Formula	Symmetry	System	Theory	E_strain [meV per atom]	Average in-plane normal stress (+ tensile, − compressive) [GPa]
FePtNi2	#25	biaxially strained by -1.5% in the (001) plane	EAM (force field)	2.214	-2.159
FeSi-type OsSi	P213	-2% biaxial strain in the (111) plane	DFT (r2SCAN)	17.60	-10.68
Cu	Fm-3m	+2% biaxial strain in the (001) plane, other dimensions held	GFN1-xTB (tight binding)	5.311	2.758
CoNiCu2	#99	biaxially strained by -2.4% in the (001) plane	EAM (force field)	7.925	-4.901